Simulation summary

crystal, space group, system, functional, remark, result
Ta2AlC MAX phase, P63/mmc, "Be substituting for Al, 25% Be", HSE06 hybrid DFT, -, D(E) averaged from about 0.4 eV below to about 0.4 eV above E_F 0.307 states/eV per atom
Zn4HgS2Te3, #8, "neutral missing S atom (next to 4 Zn), 30-atom cell, from the pure elements", HSE06 hybrid DFT, -, defect formation enthalpy ΔH_f 3.57 eV
Zr3YC2S2, #156, -, PET-MAD-S 1.6 (machine-learned potential), without LO-TO splitting, highest phonon wavenumber at q = 0 (without LO–TO splitting) 532 cm-1
KH3Cu2P2O8F2, #12, "neutral missing O atom (site 3 of 3), 36-atom cell, from the pure elements", MS-B86bl, doubtful: it includes the strain energy of another functional's geometry, defect formation enthalpy ΔH_f 3.37 eV
VZnInF6, #149, "(11-20) slab, 10.7 Å film", r2SCAN meta-GGA, -, EA 4.52 eV
Mo3Ta, #123, "W at the Mo position (site 1 of 4), 1 in 24", DFT (PBEsol), -, D(E) averaged from about 0.4 eV below to about 0.4 eV above E_F 0.535 states/eV per atom
Sc4CdGa11, Amm2, close pair, DFT-LDA, doubtful: it includes the strain energy of another functional's geometry, pair binding energy (negative = bound) -0.016 eV
AlIn4Sb5, #119, "(100) slab, 6.9 Å film", HISS, -, calculated lowest direct bandgap 1.243 eV
Ga2In3Sb5, #119, -, DFT (PBEsol), -, calculated energy gap 0.00 eV
Hg4BeTe5, #8, "(010) slab, 4.5 Å film", DFT (PBEsol), -, VBM depth below vacuum 5.09 eV
half-Heusler RuHfSb, -, "(110) slab, 8.8 Å film", r2SCAN+SOC, -, work function 4.03 eV
PdHf2Si2, #12, "Al at the Si position (next to 5 Hf, 3 Pd and 1 Si), 1 in 12", PET-OMAD-S (machine-learned potential), -, substitution energy E_sub 0.73 eV
Mn3PtN, P-4m2, "neutral He interstitial, 40-atom cell", DFT (PBEsol), -, maximum atomic displacement in the host lattice 0.392 Å
HgCaI2, #166, -, r2SCAN+SOC, doubtful: it includes the strain energy of another functional's geometry, formation energy from the elements -1.41 eV per atom
Pt3Cu2Al10, I4/mmm, "neutral Al vacancy (next to 4 Cu), 30-atom cell", DFT (PBEsol), -, D(E) averaged from about 0.4 eV below to about 0.4 eV above E_F 0.389 states/eV per atom
MnC2O6, #148, "sheet, 4 layers", r2SCAN meta-GGA, -, magnetization M 0.33 μB/atom
VSe5, #63, -, HSE06+D3(BJ), doubtful: it includes the strain energy of another functional's geometry, formation energy from the elements -0.43 eV per atom
CaCuO2, P4/mmm, -, r2SCAN meta-GGA, -, D(E) averaged from about 0.4 eV below to about 0.4 eV above E_F 0.172 states/eV per atom
Pt2ZrS2Te4, #156, "neutral Zr-on-Pt antisite defect (next to 6 Te), 36-atom cell, from the pure elements", PET-OMat-S (machine-learned potential), doubtful: it includes the strain energy of another functional's geometry, defect formation enthalpy ΔH_f -0.53 eV
Ga2BN3, Imm2, "neutral Ga-on-B antisite, 30-atom cell, from the pure elements", r2SCAN meta-GGA, -, defect formation enthalpy ΔH_f 0.89 eV
CrPdAs, Pnma, -, r2SCAN+SOC, -, magnetization M 1.06 μB/atom
Ga3In3P4Sb2, #25, "Ge at the P position (site 4 of 4), 1 in 8", DFT (PBEsol), -, calculated energy gap between occupied and unoccupied states 0.000 eV
CrMoTa4, #123, -, DFT (PBEsol), -, D(E) averaged from about 0.4 eV below to about 0.4 eV above E_F 1.021 states/eV per atom
Zn3Ca2Ge, #26, "(110) slab, 7.6 Å film", DFT (PBEsol), -, work function 4.26 eV